DFT results

At the r²SCAN on r²SCAN+rVV10 geometries level, a surface Ru atom (bonded to H and 9 Ru; 1.2 Å below the adsorbate-free surface's top heavy atom; one of 2 alike) beside reacted AsH3 (split into As (on Ru) and 3 × H (on Ru)) on 0.25 ML O(hcp)/Ru(0001)-(2×2) (adsorbed at a surface density of 0.99 × 10¹⁴ per cm²) (remark: other products may be lower) shows a Q<sub>Bader</sub> of Ru (ground state) of 0.05 e and a Bader atomic charge q(Ru) in the core-hole final state, hole charge counted of -0.24 e.
At the r²SCAN+rVV10 level, Ga,V-codoped polar orthorhombic Hf<sub>0.5</sub>Zr<sub>0.5</sub>O<sub>2</sub> (Pca2₁) with 9.38% Ga and 9.38% V on the cation sites (fully relaxed, one Hf<sub>13</sub>Zr<sub>13</sub>Ga<sub>3</sub>V<sub>3</sub>O<sub>64</sub> special quasirandom structure (SQS), single-domain, x_1 along the long axis and x_3 along P, with P referenced to fluorite) (remark: not checked against measurements) shows a d<sub>33</sub> of -0.6 pm/V, a d<sub>31</sub> of -13.7 pm/V, a d<sub>32</sub> of -1.6 pm/V, a d<sub>15</sub> of -14.7 pm/V, a d<sub>24</sub> of 8.4 pm/V and a thin-film piezoelectric coefficient d33,f along c, substrate-clamped of -3.94 pm/V.
According to r²SCAN+rVV10, RuO<sub>4</sub>/Rh(111), clean surface (coverage 1.01 per nm², reacted: split into RuO3 (on Rh) and O (on Rh), 1 Ru-O bond opened) (remark: this method missed its lab check; other products may be lower) has an E<sub>ads</sub> for reactive adsorption from the gas phase (negative if exothermic) of -4.09 eV.
At the HSE level, C substituting for O neighboring interstitial H (C<sub>O</sub>–H<sub>i</sub>) in beta-gallium(III) oxide (most favourable atomic arrangement for each defect charge) (remark: not checked against measurements) shows a lowest of the three principal elastic dipole components, charge +1, Fermi level pinned to the VBM (positive = lattice dilation) of -1.5 eV, a middle eigenvalue of the elastic dipole tensor, charge state +1, E<sub>F</sub> at the valence band maximum (positive for lattice expansion) of 12.7 eV and a largest principal value of the elastic dipole tensor in charge state +1 with the Fermi level at the VBM (positive for lattice expansion) of 14.9 eV.
At the r²SCAN-D4//ωB97X-D3(BJ) level, the gas-phase reaction Si(CH3)3(N(CH3)2) + cyclo[NHSiH2NHSiH2] → Si(CH3)3(cyclo[NSiH2NHSiH2]) + HN(CH3)2 (second reactant: a molecular model of a silazane ring of two Si; surface modeled: silicon nitride) (remark: not checked against measurements; a structure keeps a stray imaginary mode) shows a ΔH<sub>r</sub>(T = 298 K) of -29.0 kJ/mol.
At the CCSD(T)//ωB97X-D3(BJ) level, the gas-phase dissociation Bi(OMe) → Bi + OCH3 (remark: not checked against measurements) shows an energy required to break the bond at T = 0 K of 2.14 eV.
According to transition-state theory on RPBE//r²SCAN+rVV10, the etch step *ReBr + *Br → ReBr2(g) (the Re is an adatom, and takes Br from the terrace) on Re(0001) with its terrace covered by 3.8 Br per nm² (A = 1.05 nm² per surface cell) (remark: not checked against measurements; a higher saddle may lie on the way; the products lie above the transition state) has a lg(k/s⁻¹) for passage over the barrier at 25 °C of 6.0, a lg(k/s⁻¹) for passage over the barrier at 250 °C of 8.8 and a lg(k/s⁻¹) for passage over the barrier at 600 °C of 10.3.
According to r²SCAN, defect complex of Al_Ga and H near the interface of amorphous SiO<sub>2</sub> on amorphous InGaZnO<sub>4</sub> (0.3 angstroms inside the InGaZnO<sub>4</sub> (amorphous) from interface 1) (remark: one site in one model; shallow levels aren't counted) has a thermodynamically stable charge state for all Fermi levels in the gap of amorphous InGaZnO<sub>4</sub> of 1 e.